Computed values

compound	case	method	remark	energy to release H to an interstitial site 4.7 Å into amorphous InGaZnO4, Fermi level at the VBM of amorphous InGaZnO4 [eV]	hydrogen binding energy with respect to interstitial H 4.7 Å into amorphous InGaZnO4 (positive = bound), Fermi level in the middle of the amorphous InGaZnO4 band gap [eV]	hydrogen binding energy with respect to interstitial H 4.7 Å into amorphous InGaZnO4 (positive = bound), Fermi level at the conduction-band minimum of amorphous InGaZnO4 [eV]
W_Ga-H complex near the a-Al2O3/a-InGaZnO4 interface	at a depth of 6.7 Å in amorphous InGaZnO4 from interface 1	r²SCAN	one site in one model; includes a wider rearrangement of the stack; not checked against measurements	-0.46	-0.46	-0.46